Computed values

HSE06 gives a (001)-oriented surface of tetragonal Mn<sub>4</sub>NbP<sub>2</sub> in P4<sub>2</sub>/mnm, No. 136 (7.2 Å film) an electronic DOS in a window of about ±0.4 eV centered on the Fermi energy of 0.469 states/eV per atom.
HSE06+D3 gives a sheet of PtSSe in R-3m (1 layer) a mean nearest-neighbour (NN) spacing of 2.422 angstrom, a separation of the outermost nuclei along the surface normal of 2.544 angstrom and a cell length a of 3.592 angstrom.
optB88-vdW predicts that the point defect Va<sub>Ca</sub><sup>×</sup> (next to 12 Al, 3 Ca and 1 Y) in trigonal Al<sub>8</sub>YCa<sub>3</sub> in P3m1, No. 156 (36-atom cell, from the pure elements) (remark: doubtful: it includes the strain energy of another functional's geometry) has an energy of formation of 1.89 eV.
r²SCAN predicts that Au2SiSb5Se6 in P1 (close pair) has an electronic DOS in a window of about ±0.4 eV centered on the Fermi energy of 0.321 states/eV per atom.
MACE-MPA-0 (machine-learned potential) gives orthorhombic GaIrGe<sub>2</sub> in Cmcm, No. 63 a mean atomic volume of 16.8 Å^3/atom.
r2SCAN+D4 gives the point defect Ag<sub>Hg</sub> (site 1 of 2) in tetragonal Hg<sub>3</sub>BeS<sub>4</sub> in I-42m, No. 121 (1 in 24) a substitution energy E<sub>sub</sub> of 0.80 eV.
r²SCAN predicts that Na substituting for Li in LiCl2 in P-1 (1 in 8) (remark: doubtful: it includes the strain energy of another functional's geometry) has a substitution energy E<sub>sub</sub> of 0.07 eV.
HISS predicts that tetragonal AgY<sub>5</sub> in P4/mmm, No. 123 has a calculated band gap of 0.00 eV.
LDA predicts that monoclinic SnAgYTe<sub>3</sub> in P2<sub>1</sub>/m, No. 11 (remark: doubtful: it includes the strain energy of another functional's geometry) has a formation enthalpy of -0.65 eV atom⁻¹.
r²SCAN predicts that RuPd8 in I4/mmm has an electronic DOS in a window of about ±0.4 eV centered on the Fermi energy of 0.959 states/eV per atom, a DOS spin polarization near E<sub>F</sub> of -20.89 % and a highest spin moment of any atom of 2.456 Bohr magnetons.
HSE12s gives a (010)-oriented surface of monoclinic Cd<sub>2</sub>PbSeTe<sub>2</sub> in Cm, No. 8 (11.3 Å film) a calculated band gap of 1.91 eV.
r²SCAN predicts that the point defect P<sub>Se</sub> in tetragonal Al<sub>2</sub>ZnSe<sub>4</sub> in I4<sub>1</sub>/amd, No. 141 (1 in 32) (remark: doubtful: it includes the strain energy of another functional's geometry) has a substitution energy E<sub>sub</sub> of 2.26 eV.
PET-OMat-S (machine-learned potential) gives rhombohedral Sn<sub>3</sub>Cu<sub>2</sub>Au in R-3, No. 148 a bulk modulus B<sub>0</sub> of 78 GPa.
r²SCAN gives a neutral V vacancy in VCuZn6 in P4/mmm (32-atom cell) (remark: doubtful) an electronic DOS in a window of about ±0.4 eV centered on the Fermi energy of 0.314 states/eV per atom, a DOS spin polarization near E<sub>F</sub> of 15.91 %, a cell spin magnetic moment of 1.503 Bohr magnetons and a highest spin moment of any atom of 1.714 Bohr magnetons.
r²SCAN gives a (11-20)-oriented surface of rhombohedral Ga<sub>3</sub>InBP<sub>5</sub> in R3m, No. 160 (5.7 Å film) (remark: doubtful: the cells may differ in a second way, such as a distortion that only some of them made, so their differences needn't come from the stated change) a surface energy per unit area of 0.66 J/m².
r²SCAN predicts that Ni2In5Au3Ag2 in Imm2 has an average distance between In and its 12 nearest neighbours of 3.020 angstrom.